At the revPBE+D3 level, α-WCl6 shows a lattice constant a of 6.057 Å and a cell length c of 16.693 Å. Experiment gives it a = 6.1, c = 16.71 Å (α).